Computed values

Q: What does DFT (PBEsol) give for a (110)-oriented film of Cu (~9 Å thick, outermost Cu replaced by Ni) (remark: doubtful)?
A: The near-Fermi-level density of states (DOS, window half-width ≈ 0.2 eV) is 0.924 states/eV per atom.